Simulation summary

Pt7Ge (space group Fm-3m), neutral Pt-on-Ge antisite, 32-atom cell, Ge-rich | PET-OMat-S (machine-learned potential) | formation energy 1.80 eV
SrCo3B2 (space group P6/mmm), neutral Va_Sr, vs. pure elements, 36 atoms/cell | r2SCAN+rVV10 | formation energy -0.04 eV
URuB4 (space group Cmmm), neutral Va_B (site 2 of 3), vs. pure elements, 24 atoms/cell | HSE06 (remark: doubtful: it includes the strain energy of another functional's geometry) | formation energy 0.59 eV
La2Pd3AlSi4 (space group P-4m2), neutral H interstitial, 40-atom cell, from the pure elements | r2SCAN-L (remark: doubtful: it includes the strain energy of another functional's geometry) | formation energy 0.54 eV
Mg2Cd4S3Se3 (space group P2/m), neutral F_i, vs. pure elements, 24 atoms/cell | GGA-PBEsol | formation energy -1.67 eV
NiTa2S6, neutral S vacancy (next to 1 Ni) in a sheet, 27-atom cell, from the pure elements | GGA-PBEsol | formation energy 2.47 eV
SrMg3Ag2 (space group P6/mmm), neutral N_i, vs. pure elements, 36 atoms/cell | LDA (remark: doubtful: it includes the strain energy of another functional's geometry) | formation energy -1.67 eV
ZrIr7 (space group Fm-3m), neutral Va_Ir (next to 12 Ir), 32-site supercell, μ_Ir at the Ir-rich limit | r²SCAN (remark: doubtful) | formation energy 2.63 eV
ZrCo2Zn (space group Fm-3m), neutral Zr vacancy, 32-atom cell, from the pure elements | MACE-MPA-0 (machine-learned potential) | formation energy 3.72 eV
ScRhCu4 (space group F-43m), neutral Sc_Rh, vs. pure elements, 24 atoms/cell | MACE-MPA-0 (machine-learned potential) | formation energy 0.27 eV
ScPd5S (space group P4/mmm), neutral Sc_Pd (12-fold site), vs. pure elements, 28 atoms/cell | HSE06 (remark: doubtful: it includes the strain energy of another functional's geometry) | formation energy 0.43 eV
Ca2Pt4CuSi3 (space group P-4m2), neutral Cu-on-Si antisite (4-fold site), 30-atom cell, from the pure elements | r²SCAN | formation energy 0.98 eV
ordered HfTaS0.5Se3.5 (space group P3m1), neutral Ta_i, vs. pure elements, 36 atoms/cell | r²SCAN (remark: doubtful: it includes the strain energy of another functional's geometry) | formation energy 1.20 eV
Ba2Zr6O13 (space group C2/m), neutral Li_i, vs. pure elements, 42 atoms/cell | r²SCAN | formation energy 0.47 eV
SrNi2Si2 (space group I4/mmm), neutral Si_Ni, vs. pure elements, 25 atoms/cell | r2SCAN+rVV10 | formation energy 0.60 eV
Sr2Au3Sn4Ge (space group P-4m2), neutral Ge_Au (5-fold site), vs. pure elements, 30 atoms/cell | r²SCAN | formation energy 1.35 eV
Y3Cu2In3 (space group P31m), neutral In_Cu, vs. pure elements, 24 atoms/cell | WC (remark: doubtful: it includes the strain energy of another functional's geometry) | formation energy -0.14 eV
ordered Hf0.8Zr0.2Se1.6Te0.4 (space group P3m1), neutral Te_Se (site 3 of 8), vs. pure elements, 45 atoms/cell | rVV10 | formation energy 0.78 eV
Ti3Ir (space group Immm), neutral Ti-on-Ir antisite, 36-atom cell, Ti-rich | r2SCAN+SOC (remark: doubtful: it includes the strain energy of another functional's geometry) | formation energy 0.35 eV
Pd5Bi2 (space group P-1), neutral Pd-on-Bi antisite (11-fold site), 28-atom cell, Bi-rich | HSE06 (remark: doubtful: it includes the strain energy of another functional's geometry) | formation energy 2.05 eV
Y8C4Bi (space group C2/m), neutral Y vacancy (site 2 of 4), 26-atom cell, from the pure elements | r2SCAN+SOC (remark: doubtful: it includes the strain energy of another functional's geometry) | formation energy 2.67 eV
LaZrGe (space group P4/nmm), neutral Ge vacancy, 24-atom cell, from the pure elements | r2SCAN+D3(BJ)+SOC (remark: doubtful: it includes the strain energy of another functional's geometry) | formation energy 3.65 eV
MgCd5Te6 (space group P2), neutral Mg_Cd (site 1 of 3), vs. pure elements, 24 atoms/cell | GGA-PBEsol | formation energy -0.89 eV
Mg3Y3AuAgCu (space group P3), neutral Cu_Mg, vs. pure elements, 27 atoms/cell | HSE06 (remark: doubtful: it includes the strain energy of another functional's geometry) | formation energy 0.35 eV
TiNbGaC (space group P-6m2), neutral C_i, vs. pure elements, 32 atoms/cell | optB88-vdW (remark: doubtful: it includes the strain energy of another functional's geometry) | formation energy 2.51 eV
Ba2YAuO6 (space group Fm-3m), neutral Y-on-Au antisite, 40-atom cell, from the pure elements | SevenNet-0 (machine-learned potential) | formation energy -7.19 eV
ordered PbS0.125Se0.75Te0.125 (space group Cmmm), neutral Te_Pb (next to 6 Se), vs. pure elements, 32 atoms/cell | PET-OMat-S (machine-learned potential) | formation energy 1.94 eV
In2Ga2N3As (space group R3m), neutral Va_N (next to 1 Ga), vs. pure elements, 32 atoms/cell | r²SCAN | formation energy 1.74 eV
YNiSi (space group I41md), neutral Y vacancy, 30-atom cell, from the pure elements | LDA (remark: doubtful: it includes the strain energy of another functional's geometry) | formation energy 5.06 eV
ZrSnS3Te (space group P3m1), neutral Li_i, vs. pure elements, 24 atoms/cell | r²SCAN (remark: doubtful: it includes the strain energy of another functional's geometry) | formation energy -1.59 eV
PtNi3Al4 (space group I4/mmm), neutral Va_Al, vs. pure elements, 32 atoms/cell | GGA-PBEsol | formation energy 2.44 eV
Sc2Te3 (space group Immm), neutral Va_Sc, 45-site supercell, μ_Te at the Te-rich limit | PET-MAD-S 1.6 (machine-learned potential) | formation energy 1.01 eV